Relaxed structures from a DFT study of Ni substituting for W at the coincidence interface of tetragonal WSi2(110) with Ti-terminated TiN(111)

They can include metastable forms and reference structures, such as a clean host or a free molecule. Learned potentials proposed many of the starting structures, and made any amorphous part.

A slab (N27NiSi48Ti36W23, net moment 5.1 μB), relaxed in r2SCAN with the first 30 atoms held:
135
Lattice="9.0291 0 0 4.4596 7.8509 0 0 0 33.88" pbc="T T F"
N 1.391 0.818 12.52
N 4.408 0.818 12.522
N 7.414 0.821 12.527
N 2.881 3.44 12.522
N 5.901 3.442 12.517
N 8.901 3.417 12.461
N 4.369 6.053 12.527
N 7.361 6.063 12.461
N 10.404 6.063 12.454
Ti 8.886 5.18 13.422
Ti 10.402 2.576 13.632
Ti 7.371 7.783 13.632
Ti 4.413 2.576 13.725
Ti 7.414 2.59 13.675
Ti 5.907 5.179 13.675
Ti 11.871 5.183 13.668
Ti 10.363 7.774 13.668
Ti 13.374 7.792 13.751
Si 8.937 2.497 15.885
Si 11.16 3.834 15.91
Si 6.61 3.855 15.916
Si 6.579 6.549 15.885
Si 11.193 6.523 15.89
Si 8.839 7.822 15.91
W 6.65 1.259 16.034
W 4.373 5.172 16.034
W 8.887 5.18 15.976
W 2.151 1.26 16.056
Si 4.372 2.553 16.194
Si 13.402 7.808 16.215
Ni 5.884 1.696 4.766
Ti 7.375 2.548 6.496
Ti 4.429 2.551 6.503
Ti 10.421 2.57 6.504
Ti 5.881 5.171 6.489
Ti 8.897 5.183 6.505
Ti 11.905 5.182 6.503
Ti 7.383 7.813 6.489
Ti 10.382 7.841 6.498
Ti 13.38 7.807 6.487
N 2.892 1.693 7.606
N 8.923 1.689 7.603
N 4.384 4.319 7.608
N 7.394 4.317 7.6
N 10.406 4.311 7.604
N 5.869 6.93 7.582
N 8.876 6.926 7.599
N 11.899 6.926 7.605
N 5.909 1.695 7.682
Ti 1.398 0.816 8.809
Ti 4.395 0.813 8.832
Ti 7.431 0.815 8.838
Ti 2.887 3.438 8.816
Ti 8.901 3.434 8.798
Ti 5.894 3.454 8.832
Ti 4.377 6.058 8.816
Ti 7.373 6.06 8.792
Ti 10.393 6.06 8.799
N 8.89 5.183 10.04
N 4.396 2.569 10.087
N 7.405 2.556 10.066
N 10.416 2.554 10.06
N 5.871 5.19 10.065
N 11.913 5.188 10.061
N 7.357 7.805 10.065
N 10.388 7.806 10.067
N 13.39 7.797 10.073
Ti 2.904 1.7 11.334
Ti 5.899 1.695 11.348
Ti 8.919 1.698 11.311
Ti 4.379 4.304 11.348
Ti 7.374 4.299 11.267
Ti 10.421 4.304 11.268
Ti 5.874 6.928 11.306
Ti 8.883 6.945 11.269
Ti 11.879 6.92 11.315
Si 5.533 0.597 18.247
Si 7.779 1.911 18.247
W 10.026 3.219 18.249
Si 3.245 4.526 18.248
Si 7.77 4.53 18.205
Si 5.499 5.831 18.247
Si 10.004 5.83 18.205
W 7.745 7.139 18.249
Si 1.035 0.61 18.314
Si 3.252 1.9 18.304
W 5.529 3.226 18.279
W 12.244 7.132 18.28
W 6.66 1.246 20.523
W 2.143 1.255 20.545
Si 4.404 2.568 20.547
Si 8.908 2.572 20.525
Si 6.637 3.868 20.542
Si 11.14 3.87 20.52
W 4.369 5.183 20.528
W 8.885 5.178 20.526
Si 6.632 6.487 20.523
Si 11.133 6.486 20.543
Si 8.863 7.787 20.522
Si 13.372 7.789 20.546
Si 1.023 0.607 22.806
Si 5.54 0.607 22.804
Si 3.274 1.912 22.831
Si 7.769 1.905 22.804
W 5.522 3.206 22.775
W 10.021 3.214 22.791
Si 3.254 4.514 22.798
Si 7.759 4.522 22.822
Si 5.501 5.821 22.799
Si 9.996 5.829 22.798
W 7.747 7.148 22.791
W 12.256 7.141 22.809
W 4.381 5.161 25.006
W 6.663 1.241 25.084
W 2.153 1.276 25.06
Si 8.873 2.558 25.073
Si 11.116 3.862 25.077
W 8.86 5.18 25.059
Si 6.644 6.514 25.076
Si 11.15 6.455 25.085
Si 8.886 7.82 25.073
Si 13.4 7.765 25.087
Si 4.436 2.589 25.157
Si 6.592 3.844 25.155
W 9.878 3.187 27.208
W 12.373 6.942 27.202
W 7.842 7.257 27.208
Si 3.245 4.386 27.279
Si 5.615 5.766 27.279
Si 5.741 0.466 27.417
Si 1.069 0.559 27.364
Si 7.791 1.66 27.419
Si 3.111 1.957 27.41
Si 7.795 4.683 27.41
Si 10.018 5.767 27.364
